DFT results

r²SCAN gives a defect pair of a Cl substitutional on O and a Be substitutional on Ga in monoclinic gallia a charge-state transition level (+/2+) referenced to the VBM of -0.88 eV and a charge-state transition level (0/+) referenced to the VBM of -0.07 eV.